First-principles data

We ran CCSD(T)//ωB97X-D3(BJ) on the gas-phase ion-pair formation e⁻ + Co(CO)3 → Co(CO)2⁻ + CO⁺ + e⁻ (remark: not checked against measurements; some of this molecule's thresholds have a large triples correction; spin-contaminated; a ground state's spin is unsure) and found that its thermochemical reaction threshold ΔE(0 K) is 14.60 eV.
We ran B2GP-PLYP-D3(BJ)//ωB97X-D3(BJ) on electron-impact ion-pair formation from gas-phase TaHCl4 giving TaHCl3⁺ and Cl⁻ (remark: not checked against measurements) and found that its thermochemical reaction threshold ΔE(0 K) is 7.80 eV.
We ran r2SCAN-D4//ωB97X-D3(BJ) on dissociative ionization of gaseous Si(OH)2 to Si(OH)⁺ + OH + 2e⁻ by electron impact (remark: not checked against measurements) and found that its thermochemical reaction threshold ΔE(0 K) is 12.02 eV.
When the gas-phase ion-pair formation e⁻ + GaH2 → GaH⁺ + H⁻ + e⁻ is calculated with PBE0-D3(BJ)//ωB97X-D3(BJ) (remark: not checked against measurements), the thermochemical reaction threshold ΔE(0 K) is 9.45 eV.
When dissociative electron attachment to gas-phase SbCl3(PH3) yielding Cl⁻ and SbCl2(PH3) is calculated with ωB97M-V//ωB97X-D3(BJ) (remark: not checked against measurements), the thermochemical reaction threshold ΔE(0 K) is -0.22 eV.
When electron-impact ion-pair formation from gas-phase CoI(CO)2 producing CoI(CO)⁻ and CO⁺ is calculated with ωB97M-V//ωB97X-D3(BJ) (remark: not checked against measurements; unsure, as CCSD(T) disagrees; spin-contaminated), the thermochemical reaction threshold ΔE(0 K) is 13.36 eV.
We ran r2SCAN-D4//ωB97X-D3(BJ) on the gas-phase dissociative electron attachment e⁻ + GeH3(tBu) → GeH3⁻ + tBu (remark: not checked against measurements) and found that its thermochemical reaction threshold ΔE(0 K) is 1.05 eV.
When electron ionization of gaseous SnF(NH2) with neutral loss of SnF to leave NH2⁺ and 2 free electrons is calculated with ωB97M-V//ωB97X-D3(BJ) (remark: not checked against measurements), the thermochemical reaction threshold ΔE(0 K) is 14.44 eV.
When the reaction Ru(O2CH)(g) + e⁻ → Ru⁺(g) + O2CH⁻(g) + e⁻ is calculated with B2GP-PLYP-D3(BJ)//ωB97X-D3(BJ) (remark: not checked against measurements; an atom's spin-orbit lowering may be too small), the thermochemical reaction threshold ΔE(0 K) is 7.43 eV.
We ran B2GP-PLYP-D3(BJ)//ωB97X-D3(BJ) on electron-impact ion-pair formation from gas-phase RhBr4 giving RhBr3⁺ and Br⁻ (remark: not checked against measurements; a ground state's spin is unsure) and found that its thermochemical reaction threshold ΔE(0 K) is 7.73 eV.
We ran CCSD(T)//ωB97X-D3(BJ) on the gas-phase dissociative electron attachment e⁻ + BHMeCl → BMeCl + H⁻ (remark: not checked against measurements) and found that its thermochemical reaction threshold ΔE(0 K) is 3.71 eV.
We ran PBE0-D3(BJ)//ωB97X-D3(BJ) on the gas-phase dissociative ionization e⁻ + ScH3 → ScH2 + H⁺ + 2 e⁻ (remark: not checked against measurements) and found that its thermochemical reaction threshold ΔE(0 K) is 16.48 eV.
We ran CCSD(T)//ωB97X-D3(BJ) on the gas-phase dissociative ionization e⁻ + CoO(OH) → CoO + OH⁺ + 2 e⁻ (remark: not checked against measurements; some of this molecule's thresholds have a large triples correction) and found that its thermochemical reaction threshold ΔE(0 K) is 16.90 eV.
We ran r2SCAN-D4//ωB97X-D3(BJ) on the gas-phase dissociative ionization e⁻ + YCp2 → YCp + Cp⁺ + 2 e⁻ (remark: not checked against measurements; a ground state's spin is unsure) and found that its thermochemical reaction threshold ΔE(0 K) is 12.66 eV.
When the gas-phase ion-pair formation e⁻ + Si2H6 → Si2H5⁺ + H⁻ + e⁻ is calculated with CCSD(T)//ωB97X-D3(BJ) (remark: not checked against measurements), the thermochemical reaction threshold ΔE(0 K) is 10.68 eV.
We ran PBE0-D3(BJ)//ωB97X-D3(BJ) on the gas-phase dissociative ionization e⁻ + Co(O)H2 → Co(O)H + H⁺ + 2 e⁻ (remark: not checked against measurements; the double hybrid and the other functionals disagree; a species has a lower, rearranged form; the neutral has a lower form) and found that its thermochemical reaction threshold ΔE(0 K) is 14.88 eV.